DFT results

the aqueous oxidation of the Si-Si bond of SiH2(SiH3)-SiH3 (a cluster model of silicon) by Br2, 3 further explicit waters, etchant at 1 mol/L, one-step oxidation by PBE0-D3(BJ)/SMD//B3LYP-D4 (remark: this method missed its lab check) -> G_rel of the reactant complex (RC) at 25 °C, with the infinitely separated reactants set to zero 29.0 kJ/mol, Gibbs energy of the transition state relative to the separated reactants (Si-Br forms, Si-O forms, Si-Si breaks and Br-Br breaks, 25 °C) 61.6 kJ/mol, ΔG of the product complex vs. separated reactants (25 °C) -266.9 kJ/mol
F⁻ attack on a SiF₃-GeH₃ cluster representing SiGe with Si–Ge bond rupture in aqueous medium, 3 further explicit waters, etchant at 1 mol/L, associative path by PBE0-D3(BJ)/SMD//B3LYP-D4 (remark: this method missed its lab check) -> G_rel of the reactant complex (RC) at 25 °C, with the infinitely separated reactants set to zero 37.8 kJ/mol, ΔG for forming the first intermediate, an adduct, from the separate reactants at 25 °C -17.6 kJ/mol, free energy of the second transition state (formation of the Si–O bond) relative to the isolated reactants at 25 °C 6.8 kJ/mol, G_rel of intermediate 2 (adduct, 25 °C, reference: reactants at infinite separation) -3.8 kJ/mol, relative Gibbs energy of TS3 (Si-Ge scission, 25 °C, separated reactants = 0) 38.2 kJ/mol, relative free energy ΔG of the bond-cleaved intermediate Int3 bearing a new group on the centre at 25 °C (separated reactants taken as zero) 8.2 kJ/mol